Compound, Symmetry, System, Method, Remark, Surface formation energy [J/m2]
MgY3Pd2CuAl2, Amm2, "(110) surface, 7.5 Å film", PBEsol, -, 1.5
TaO2, "P21/c, monoclinic", "(010) facet, slab thickness = 9.6 Å", vdW-DF2, doubtful: it includes the strain energy of another functional's geometry, 1.4
Ta2Nb5, "I4/mmm, tetragonal", "(110) facet, slab thickness = 9.3 Å", N12, doubtful: it includes the strain energy of another functional's geometry, 2.5
Hg2Zn3Se4Te, "R3m, rhombohedral", "(010) facet, slab thickness = 8.4 Å", PBEsol, -, 0.2
Ag2SnS2Se, "Cmc21, orthorhombic", "(100) facet, slab thickness = 18.3 Å", PBEsol, -, 0.2
Mg3Ir2RhGa3, "P-62m, hexagonal", "(10-10) facet, slab thickness = 18.8 Å", MS1, doubtful: it includes the strain energy of another functional's geometry, 1.7
V3B3C, "Cmcm, orthorhombic", "(001) facet, slab thickness = 4.4 Å", r²SCAN, -, 3.6
RbK2P, "Fm-3m, cubic", "(110) facet, slab thickness = 11.2 Å", PBEsol, -, 0.3
In3Ga2P5, "I-4m2, tetragonal", "(100) facet, slab thickness = 6.0 Å", PET-OMAD-S (machine-learned potential), -, 0.8
IrCo4, "I4/mmm, tetragonal", "(001) facet, slab thickness = 8.5 Å", HSE06, doubtful: it includes the strain energy of another functional's geometry, 2.0
Ta5Mo4Ni, "P4/mmm, tetragonal", "(110) facet, slab thickness = 9.0 Å", HSE06, doubtful: it includes the strain energy of another functional's geometry, 2.8
GdGa2, "P6/mmm, hexagonal", "(11-20) facet, slab thickness = 6.3 Å", MACE-MPA-0 (machine-learned potential), -, 1.1
Ti5Ga3, I4/mcm, "(101) surface, 8.9 Å film", PBEsol, -, 2.0
Ga3Bi, "P63/mmc, hexagonal", "(0001) facet, slab thickness = 4.6 Å", LDA, doubtful: it includes the strain energy of another functional's geometry, 0.5
NaC, "Immm, orthorhombic", "(010) facet, slab thickness = 13.5 Å", SevenNet-0 (machine-learned potential), -, 0.5
Ge2STe, "P21/m, monoclinic", "(010) facet, slab thickness = 4.0 Å", HISS, doubtful: it includes the strain energy of another functional's geometry, 0.1